Calculations on a vacuum-separated HfO2 (111) slab containing 5 cation planes and constructed from the non-centrosymmetric orthorhombic structure (space group Pca2_1) (polar axis c, 1×2 cell, with 1 × (O²⁻ added on the positive face and O²⁻ taken off on the negative face) per 90 Å² cell) with r2SCAN+rVV10 (remark: the same calculation in HSE06 missed its lab check; the k-mesh can miss a band edge) yield an ionization energy (IE) from the bulk VBM at the face with positive polarization charge of 7.44 eV and a depth of the bulk valence band maximum below the vacuum level of the negative polar face of 7.20 eV.
Calculations on a vacuum-separated Hf0.5Zr0.5O2 (001) slab containing 6 cation planes and constructed from the non-centrosymmetric orthorhombic structure (space group Pca2_1) (polar axis c, Hf and Zr in alternate planes, with 1 × (NH2⁻ added on the positive face and H⁺ added on the negative face) per 26 Å² cell) with r2SCAN+rVV10 (remark: the same calculation in HSE06 missed its lab check; sensitive to the arrangement of H; the k-mesh can miss a band edge) yield an ionization energy (IE) from the bulk VBM at the face with positive polarization charge of 5.53 eV and a depth of the bulk valence band maximum below the vacuum level of the negative polar face of 6.76 eV.
Calculations on a vacuum-separated ZrO2 (110) slab containing 8 cation planes and constructed from the non-centrosymmetric orthorhombic structure (space group Pca2_1) (polar axis c, with 1 HF taken up on each face per 37 Å² cell) with one-shot HSE06 on r2SCAN+rVV10 orbitals and geometries (remark: this method missed its lab check; sensitive to the arrangement of H; the k-mesh can miss a band edge) yield an ionisation potential from the bulk valence band maximum averaged over the two faces of 8.27 eV.